Calculated properties

r2SCAN predicts that MgBaB₂O₅ (P2₁/c) has an average partial charge on barium by Bader partitioning of 1.64 e, an average partial charge on magnesium by Bader partitioning of 1.77 e, an average partial charge on boron by Bader partitioning of 2.40 e and an average partial charge on oxygen by Bader partitioning of -1.64 e.
r2SCAN predicts that Zn₄Fe₃ (P6₃/m) has an average partial charge on iron by Bader partitioning of 0.07 e and an average partial charge on zinc by Bader partitioning of -0.05 e.
r²SCAN+U predicts that PuNa₂Cl₅ (Cmcm) has an average partial charge on sodium by Bader partitioning of 0.89 e, an average partial charge on plutonium by Bader partitioning of 2.07 e and an average partial charge on chlorine by Bader partitioning of -0.77 e.
r²SCAN+rVV10 gives AuMgCsS₂ (Cmme) an average partial charge on cesium by Bader partitioning of 0.82 e, an average partial charge on magnesium by Bader partitioning of 1.67 e, an average partial charge on gold by Bader partitioning of -0.03 e and an average partial charge on sulfur by Bader partitioning of -1.23 e.